hydrogenated amorphous silicon carbide (a-SiC:H, 42 at.% H, Si40C44H60 cell), reaction Si-CH3 + HCl → Si-Cl + CH4 of one molecule with one Si-CH3 bond, at one 1.88 Å bond picked for a low transition state and as typical, with the attacked Si bonded to 4 C, and the leaving C to 3 H and 1 Si at angles of 106°, 108° and 120° to the bond | PBE0-D3(BJ) on r2SCAN+rVV10 geometries (remark: not checked against measurements; the glass is a bond-switching model) | energy of the molecule beside the bond before it reacts (relative to the free gas and the empty glass) 0.19 eV
a-SiOₓ (x = 1.75, Si40O70 model), reaction Si-O + HF → Si-F + H-O of one molecule with one Si-O bond, at one 1.63 Å bond picked for a low product, with the attacked Si bonded to 4 O, and the leaving O to 2 Si at an angle of 139° to the bond | PBE0-D3(BJ) on r2SCAN+rVV10 geometries (remark: not checked against measurements; the glass is a bond-switching model) | energy of the molecule beside the bond before it reacts (relative to the free gas and the empty glass) -0.39 eV
phosphorus-doped oxide (PSG) with 1 P per 8 Si (Si32P4O74 cell), reaction P-O + HCl → P-Cl + H-O of one molecule with one P-O bond, at one 1.6 Å bond picked for a low transition state, with the attacked P bonded to 4 O, and the leaving O to 2 P at an angle of 133° to the bond | r2SCAN on r2SCAN+rVV10 geometries (remark: not checked against measurements; the glass is a bond-switching model) | energy of the molecule beside the bond before it reacts (relative to the free gas and the empty glass) -0.03 eV
a-La2Si2O7, reaction Si-O + H2O → Si-OH + H-O of one molecule with one Si-O bond, at one 1.64 Å bond picked as typical, with the attacked Si bonded to 4 O, and the leaving O to 1 Si and 2 La at angles of 95° and 118° to the bond | rev-vdW-DF2 on r2SCAN+rVV10 geometries (remark: not checked against measurements; a learned potential made the glass; other bonds change too; the search is unsure in glasses with a metal) | energy of the molecule beside the bond before it reacts (relative to the free gas and the empty glass) -0.16 eV
a-ZrO2, reaction Zr-O + H2 → Zr-H + H-O of one molecule with one Zr-O bond, at one 2.02 Å bond picked as typical, with the attacked Zr bonded to 7 O, and the leaving O to 3 Zr at angles of 107° and 145° to the bond | PBE0-D3(BJ) on r2SCAN+rVV10 geometries (remark: not checked against measurements; a learned potential made the glass; the search is unsure in glasses with a metal) | energy of the molecule beside the bond before it reacts (relative to the free gas and the empty glass) 0.62 eV
amorphous InGaZnO4, reaction In-O + H2O → In-OH + H-O of one molecule with one In-O bond, at one 2.19 Å bond picked as typical, with the attacked In bonded to 6 O, and the leaving O to 4 In at angles of 108°, 112° and 139° to the bond | r2SCAN+rVV10 (remark: not checked against measurements; a learned potential made the glass; other bonds change too; the search is unsure in glasses with a metal) | energy of the molecule beside the bond before it reacts (relative to the free gas and the empty glass) 0.15 eV
silicon-rich hydrogenated amorphous silicon nitride (SiN:H) with 13% H (modelled as Si52N56H16), reaction Si-N + NH3 → Si-NH2 + H-N of one molecule with one Si-N bond, at one 1.83 Å bond picked for a low product, with the attacked Si bonded to 3 N and 1 Si, and the leaving N to 3 Si at angles of 114° and 125° to the bond | r2SCAN on r2SCAN+rVV10 geometries (remark: not checked against measurements; the glass is a bond-switching model) | energy of the molecule beside the bond before it reacts (relative to the free gas and the empty glass) -0.27 eV
a-SiOCN containing 11 at.% H (Si40O40N18C10H14 cell), reaction Si-N + HCl → Si-Cl + H-N of one molecule with one Si-N bond, at one 1.72 Å bond picked for a low transition state, with the attacked Si bonded to 1 O and 3 N, and the leaving N to 1 H and 2 Si at angles of 116° and 116° to the bond | r2SCAN on r2SCAN+rVV10 geometries (remark: not checked against measurements; the glass is a bond-switching model) | energy of the molecule beside the bond before it reacts (relative to the free gas and the empty glass) -0.29 eV